Computed values

LaAlO3 (space group R-3c), Ni migration by the interstitial mechanism, rhombohedral, charge +2 / HSE06 hybrid DFT (remark: At the highest saddle the closed shell isn't the lowest electronic state; If the spin changes on the way, to 2 unpaired electrons, the barrier in r2SCAN could be as low as 2.36 eV; If the spin changes on the way, to 2 unpaired electrons, the barrier in HSE06 could be as low as 2.08 eV) / migration energy barrier along the [1 2 -1] direction 2.97 eV